Calculated properties

compound  symmetry  method  modulus of rigidity (G) [GPa]  E [GPa]
Ni3In2Se2  R-3m  DFT-PBEsol  36  96